Calculated properties

DD-PBE0 on HSE06 geometries gives a vacancy of Al next to interstitial H in α-Al2O3 [R-3c] (charge 0, spin 1, about C1 symmetry, nucleus: O with 4 Al at 1.87 to 2.01 Å, 2.5 Å from the atom with the most spin) (remark: the ground state is unsure; the sign means little, as η is near 1) a nuclear quadrupole coupling constant of ¹⁷O of -1.13 MHz.
ωB97M-V/SMD//B3LYP-D4 gives the rupture of the Si–N linkage upon NH2O⁻ attack on Si(NH2)2F–NHSiH3 (a molecular model of silicon nitride) in aqueous media (3 added explicit waters, c(etchant) = 1 mol/L, along the associative path) (remark: this method missed its lab check; the vibrations don't confirm a saddle) an electronic energy change from the separated reactants to the fifth transition state (silicon–nitrogen bond cleavage) of -47.7 kJ mol⁻¹.
RPBE//r²SCAN+rVV10 gives the reaction H* + H* → H2(g) (recombinative desorption) at facing atoms of two dimer rows (Si-H and Ge-H) on otherwise clean Si(001)-2×1 (2.36 nm² cell) (remark: r2SCAN+rVV10 missed its lab check on barriers; a bare dimer is flat rather than buckled in some state; a spin crossing wasn't calculated; a state with two lone dangling bonds may have a lower, spin-polarized form) an E_act of 2.03 eV.
r²SCAN+rVV10//rev-vdW-DF2 gives the reaction SiClN(CH3)2* → N(CH3)2* + SiCl* on Si-terminated hexagonal MoSi2(10-11) (remark: the same calculation in rev-vdW-DF2 missed its lab check; the surface itself rearranges) an activation energy from the adsorbed reactant of 0.46 eV.
RPBE on rescaled r²SCAN geometries predicts that F trapped at a vacancy of Sc in ScAl [Pm-3m] (F next to 2 Al and 3 Sc, including the vacancy's formation, F taken from HF with release of H2, removed Sc referred to the pure element) (remark: not checked against measurements) has an energy of solution ΔE_sol (ZPE not included) of 0.93 eV and a solution energy including r2SCAN zero-point energy of 0.86 eV.
ωB97M-V//ωB97X-D3(BJ) predicts that the gas-phase dissociative electron attachment e⁻ + EtCOMe → CH3CH2CO + CH3⁻ (parent molecule: 2-butanone) (remark: not checked against measurements) has a thermochemical onset at 0 K of 3.54 eV.
transition-state theory on r²SCAN+rVV10 (no better than guessing on published processes) predicts that the initial uptake of tricarbonyl(trimethylenemethane)ruthenium after the inhibitor trimethoxy(propyl)silane (100 Pa; a layer with a one-molecule gap in each cell wherever it stays) on clean Ru(0001) surface versus an a-TiO2 surface with 4.1 OH groups per nm² (10 Pa precursor partial pressure) (remark: this method missed its lab check on sticking probabilities; first steps on ideal surfaces, not a film's selectivity; one patch of a glass that a learned potential made; the limits are for a further step that takes 1 s or no time; this approach missed its lab check on selectivity; uptake on Ru(0001) may be too high) has a lower bound on the uptake rate on Ru(0001) relative to that on TiO2 at 250 °C, as log10 of 9.8, a lower bound on the uptake rate on Ru(0001) relative to that on TiO2 at 350 °C, as log10 of 9.0, an upper limit of log10(R_Ru(0001)/R_TiO2) for uptake at 250 °C of 12.0 and an upper limit of log10(R_Ru(0001)/R_TiO2) for uptake at 350 °C of 12.9.
r²SCAN+rVV10 gives freestanding SnO monolayer with one O vacancy (remark: such values missed their lab check) an E(-/2-) - E_VBM of 3.20 eV, an E_CBM - E(-/2-) of 0.22 eV and a charge-state transition energy E(-1/-2) on the absolute vacuum scale of -2.66 eV.
DFT-r2SCAN predicts that a free-standing 1.16 nm diameter [10-10] nanowire of Os [P63/mmc] (36 atoms per repeat, 300 K, current along the wire, by projection on atomic spheres) (remark: magnetic here, unlike the bulk, perhaps spuriously; functionals differ widely on its moments) has a G_undercoordinated/G_total (ballistic) of 74.0 %.
r²SCAN+rVV10 gives a C atom (in a molecule with no bond to the surface; bonded to 3 H and C; one of 4 alike) of intact adsorbed SiH3(NiPr2) on amorphous SiO2 with 4.1 OH per nm² (coverage 0.69 per nm²) (remark: one small patch, and a learned potential made the glass; the surface is metastable, as it has a lower form; at best metastable, as a reacted form is lower) a bond length d(C-H) of 1.09 Å, a d(C–C) of 1.53 Å and a vertical position with respect to the top non-H surface atom prior to adsorption of 1.4 Å.
HSE06 on r²SCAN geometries gives a hydroxyl's O at interstitial H (charge +1) in In-Ga-Zn oxide (amorphous, 1:3:6 metal atomic ratio) (remark: such values missed their lab check; a learned potential made the glass; some sites aren't minima in HSE06; some sites include a lasting rearrangement of the glass) a size of the quadrupole coupling C_Q of ¹⁷O (mean over the 3 sites where it's bonded to 3 Zn) of 3.91 MHz.
LAK on r²SCAN geometries gives SiGe (F-43m) with Al replacing 1.56% of the Si atoms (3.7×10²⁰ cm⁻³) (ordered alloy, periodic dopants in charge state q = 0, undoped lattice parameters from r2SCAN, w/o SOC) (remark: not checked against measurements) a folding-corrected band slope dE/dk at the Fermi surface relative to the undoped band's of 0.97, a Bloch character of the unfolded band at the Fermi energy of 92 %, a fraction of the band's weight on aluminum at the Fermi surface of 1.9 % and a fraction of the band on the replaced host atom prior to doping, at the Fermi surface of 0.6 %.
optB88-vdW//rev-vdW-DF2 predicts that the surface reaction CH2CHCH2(ads) + O(ads) → CH2CCH2(ads) + OH(ads) on Ru(0001) (remark: the same calculation in rev-vdW-DF2 missed its lab check) has a ΔE‡ from the separately adsorbed reactants of 1.49 eV.
DFT-PBEsol gives H at an interstitial site in cubic gallium(III) arsenide (charge state +1) (remark: from a small supercell, whose images affect the defect strongly; rough, as an atom is too loosely held to be harmonic) a spring constant for stretching between hydrogen and the closest arsenic atom of 12.3 eV/Å², a spring constant for stretching between hydrogen and the closest gallium atom of 1.4 eV/Å², a H–Ga stretching force constant for the 2nd to 4th nearest Ga atoms of 0.2 eV/Å² and a H–As stretching force constant for the 2nd to 4th nearest As atoms of 0.4 eV/Å².
DFT-r2SCAN predicts that an O atom (bonded to 2 In and 1 Ga; 3.61 Å from the defect) at interstitial H (charge -1; as a hydroxyl; nearest metals In at 2.6 Å, In at 2.8 Å, In at 2.8 Å, In at 2.9 Å and Ga at 3.0 Å) in amorphous indium-gallium oxide (3:1 In:Ga) (remark: such values missed their lab check; a learned potential made the glass; the structure isn't a minimum in HSE06; it may ionize in a larger cell; metals trap two of the electrons, and in HSE06 such forms are almost never as stable as charge +1; includes a lasting rearrangement of the glass) has a ¹⁷O quadrupolar coupling constant C_Q of 5.60 MHz and an electric field gradient asymmetry parameter of 0.67.
ωB97M-V//ωB97X-D3(BJ) predicts that gaseous ZnMe2(thf) (name: dimethyl(tetrahydrofuran)zinc) (remark: not checked against measurements) has a vertical ionisation energy (VIE) of 8.82 eV and a first adiabatic ionization energy of 7.71 eV.
r²SCAN+rVV10 gives HfCl4 adsorbed on a full inhibitor layer of acetic acid (bound by AcOH + OH* → C2H3O2* + H2O; 3.8 per nm²), less one molecule per cell, on native-oxide model for ruthenium consisting of a disordered RuO2 layer on Ru(0001) with 3.8 OH per square nanometre (1.57 nm² supercell) (remark: not checked against measurements; a better pose may have been missed; one patch of a glass that a learned potential made; the reference layer relaxed to a lower form) a ΔE_ads for the molecularly adsorbed state (negative = stable) of -1.86 eV.
r²SCAN+rVV10 gives the reaction H2Se(g) → SeH* + H* (dissociative adsorption) at two bonded surface atoms (bare Ge and bare Ge) on Ge(110) with H termination away from the reaction site (1.36 nm² surface cell) (remark: not checked against measurements) a precursor-state adsorption energy before reaction (negative = bound) of -0.73 eV and a reaction energy with the separated reactants as the zero of energy, to the product of -2.05 eV.
one-shot HSE06 on r²SCAN+rVV10 orbitals and geometries predicts that a Pca2_1 HfO2 (111) slab in vacuum (4 cation layers) (P ∥ c, OH⁻(ads) on the P+ face and H⁺(ads) on the P− face, 1 of each per 45 Å² cell) (remark: not checked against measurements; sensitive to the arrangement of H; the k-mesh can miss a band edge) has an ionization energy at the positive polar face of 7.28 eV, an E_vac − E_VBM at the negative polar surface of 6.86 eV, a depth of the conduction band minimum below the vacuum level of the positive polar face of 1.60 eV, an electron affinity of the negative polar surface of 1.17 eV and a calculated band gap (counting any surface states) of 5.69 eV.
ωB97X-D3(BJ) gives gaseous SiHF2I⁺ (doublet, cation of: difluoroiodosilane) a net atomic charge of silicon in the Hirshfeld scheme of 0.64 e, a net atomic charge of hydrogen in the Hirshfeld scheme of 0.01 e, a net charge on each F atom from Hirshfeld population analysis of -0.13 e, a net atomic charge of iodine in the Hirshfeld scheme of 0.61 e, a Hirshfeld spin density on Si of 0.02 and a Hirshfeld spin density on H of 0.00.
HSE06-D3(BJ)//r²SCAN+rVV10 predicts that the reaction La* + 3 F* → La vacancy + LaF3(g) at a top La atom (originally bonded to 9 F) on LaF3(0001) slab (1.33 nm² surface cell) (remark: not checked against measurements) has an etch product desorption energy of 5.88 eV.
DFT-HSE06 gives Mg at an interstitial site in zincite (zinc(II) oxide) (in the lowest-energy configuration along its migration path) (remark: a rival form or path lies close; not checked against measurements) a relaxation volume for q = +2, E_F at the VBM of 11.5 Å³ and a relaxation volume for q = +2, E_F at the CBM of 16.7 Å³.
scalar-relativistic r²SCAN predicts that an isolated system of one neutral chlorine atom and one neutral argon atom (putative electronic ground state) has an energy of the next electron configuration found above the lowest at 0.45 Å separation of 0.60 eV, an energy of the next electron configuration found above the lowest at 0.7 Å separation of 0.64 eV, an energy of the next electron configuration found above the lowest at 0.8 Å separation of 0.15 eV, an energy of the next electron configuration found above the lowest at 0.9 Å separation of 0.69 eV, an energy of the next electron configuration found above the lowest at 1 Å separation of 0.29 eV and an energy of the next electron configuration found above the lowest at 1.1 Å separation of 0.75 eV.
DFT-r2SCAN predicts that an extra Sn atom in fluorosilicate glass (SiOF) with 7% F (charge 0, mean over cells' lowest sites) (remark: not checked against measurements; the glass is a bond-switching model) has a formation energy with μ_Sn = E(bulk Sn) of 2.65 eV and an incorporation energy relative to an isolated Sn atom of -0.48 eV.